Compound	System	Functional	Average bond length for the stretching mode [Å]
(101)-oriented alpha-cristobalite SiO₂ with 4.9 Q3 Si-OH surface sites per nm²	band of the Si-O stretch of OH bonded to Hf and Si (one mode per cell) at the reacting site before the step O-Hf(OMe)3* + H2O → O-Hf(OH)(OMe)2* + MeOH (earlier: Hf(OMe)4 monomer binds at O-H and loses OMe as MeOH), supercell cross-section 1.6 nm²	DFT (PBEsol)	1.673